First-principles data

Q: What does DFT (LDA) give for a neutral Ru antisite on the Sn site (RuSn) in intermetallic ZrRu2Sn (space group Fm-3m) (32-atom supercell) (remark: doubtful: the average over energy may be far from the value at the Fermi level itself, and can even change the other way)?
A: The DOS within ~0.4 eV of E_F is 0.429 states/eV per atom.

Q: What does hybrid DFT (HSE06) give for B-site C (CB) in strontium platinum boride (SrPt2B) (space group P3212) (sublattice concentration 1/9)?
A: The DOS within ~0.4 eV of E_F is 0.292 states/eV per atom.

Q: What does DFT (r2SCAN) give for Bi-site Sb (SbBi) in intermetallic Mg4Ag5Bi (space group P4/mmm) (sublattice concentration 1/4) (remark: doubtful)?
A: The DOS within ~0.4 eV of E_F is 0.249 states/eV per atom.

Q: What does r²SCAN+SOC give for strontium scandium palladium phosphide (Sr2ScPd7P3) (space group I-4m2)?
A: The DOS within ~0.4 eV of E_F is 0.391 states/eV per atom.

Task: estimate the optB88-vdW result for Ru-site Ag (AgRu) in intermetallic RuIr6Ga (space group P4/mmm) (sublattice concentration 1/4).
Answer: DOS within ~0.4 eV of E_F 0.817 states/eV per atom

Task: estimate the DFT (r2SCAN) result for intermetallic Ta6FeRu (space group C2/m).
Answer: DOS within ~0.4 eV of E_F 0.638 states/eV per atom

Task: estimate the r²SCAN+SOC result for a neutral Al-on-Sb antisite in Y6AlSb2 (space group P-62m) (27-atom cell).
Answer: DOS within ~0.4 eV of E_F 1.202 states/eV per atom

Task: estimate the DFT-PBEsol result for a neutral Co antisite on the Se site (CoSe) (next to 2 Co, 1 Cu and 1 Pd) in cobalt palladium copper selenide (Co3Pd2CuSe8) (space group R3m) (28-atom supercell).
Answer: DOS within ~0.4 eV of E_F 0.569 states/eV per atom, spin polarization near the Fermi level -20.52 %, net magnetic moment of the simulation cell (spin only) 2.513 μB and highest spin magnetic moment among all atomic sites 1.879 μB

Q: What does DFT-PBEsol give for tantalum chromium carbide (Ta4Cr2C3) (space group P3m1)?
A: The DOS within ~0.4 eV of E_F is 0.429 states/eV per atom.

Q: What does hybrid DFT (HSE06) give for Ti-site Al (AlTi) (3-fold site) in titanium carbide (Ti8C5) (space group R-3m) (sublattice concentration 1/16)?
A: The DOS within ~0.4 eV of E_F is 0.318 states/eV per atom.

Q: What does DFT (LDA) give for Te-site S (STe) (next to 1 Ag and 3 Ga) in silver gallium telluride (space group R3m) (sublattice concentration 1/14)?
A: The DOS within ~0.4 eV of E_F is 0.290 states/eV per atom.

Task: estimate the HISS result for yttrium manganese carbide (YMnC2) (space group P63/mmc).
Answer: DOS within ~0.4 eV of E_F 0.181 states/eV per atom, spin polarization near the Fermi level -30.31 % and highest spin magnetic moment among all atomic sites 3.658 μB

Task: estimate the r²SCAN+rVV10 result for a neutral Co antisite on the Rh site (CoRh) in intermetallic RuRhCo (space group I4mm) (27-atom supercell).
Answer: DOS within ~0.4 eV of E_F 1.185 states/eV per atom, spin polarization near the Fermi level -8.28 %, net magnetic moment of the simulation cell (spin only) 21.76 μB and highest spin magnetic moment among all atomic sites 1.981 μB

Task: estimate the r²SCAN+D3(BJ)-ATM result for a neutral Cu vacancy (VCu) (next to 4 Cu and 8 Pt) in intermetallic Pt4Cu3Sn (space group I4/mmm) (32-atom supercell).
Answer: DOS within ~0.4 eV of E_F 0.383 states/eV per atom

Task: estimate the SG4 result for intermetallic Co2NiCuAl4 (space group Pmm2).
Answer: DOS within ~0.4 eV of E_F 0.426 states/eV per atom

Q: What does DFT-PBEsol give for A15 tantalum (remark: doubtful: the average over energy may be far from the value at the Fermi level itself, and can even change the other way)?
A: The DOS within ~0.4 eV of E_F is 1.089 states/eV per atom.